C₂₄H₃₂Br₂N₄O₆ in P1̄ | r2SCAN+rVV10 | G 6.2 GPa | modulus of elasticity in tension 16.0 GPa | Poisson's ratio σ 0.29 | D_calc 1.69 g/cm^3 | bulk modulus B 11.7 GPa | elastic anisotropy (universal index) 7.6
Ta6Ni16Si7 in Fm-3m | r2SCAN | G 131 GPa | modulus of elasticity in tension 335 GPa | Poisson's ratio σ 0.28 | D_calc 10.7 g/cm^3 | bulk modulus B 249 GPa | elastic anisotropy (universal index) 0.00
CuAuGa in Ama2 | r2SCAN | G 22.1 GPa | modulus of elasticity in tension 62.6 GPa | Poisson's ratio σ 0.42 | D_calc 12.4 g/cm^3 | bulk modulus B 121 GPa | elastic anisotropy (universal index) 0.91
Ca₂ScTaN₄ in P2/m | r2SCAN | G 139 GPa | modulus of elasticity in tension 333 GPa | Poisson's ratio σ 0.20 | D_calc 6.04 g/cm^3 | bulk modulus B 183 GPa | elastic anisotropy (universal index) 0.05
CaY2ScSe4 in P2/m | r2SCAN | G 42.5 GPa | modulus of elasticity in tension 107 GPa | Poisson's ratio σ 0.26 | D_calc 5.14 g/cm^3 | bulk modulus B 75.0 GPa | elastic anisotropy (universal index) 1.5
Y₂AlCrO₆ in P2₁/c | r2SCAN+U | G 114 GPa | modulus of elasticity in tension 289 GPa | Poisson's ratio σ 0.27 | D_calc 5.53 g/cm^3 | bulk modulus B 209 GPa | elastic anisotropy (universal index) 0.14
Zn3(AsO4)2·8H2O in C2/m | r2SCAN+rVV10 | G 28.8 GPa | modulus of elasticity in tension 72.7 GPa | Poisson's ratio σ 0.26 | D_calc 3.39 g/cm^3 | bulk modulus B 46.9 GPa | elastic anisotropy (universal index) 0.61; vs experimental value: density 3.33 g/cm³ (monoclinic, 298 K)
RhPdP in Pnma | r2SCAN | G 60.2 GPa | modulus of elasticity in tension 163 GPa | Poisson's ratio σ 0.36 | D_calc 9.65 g/cm^3 | bulk modulus B 179 GPa | elastic anisotropy (universal index) 0.49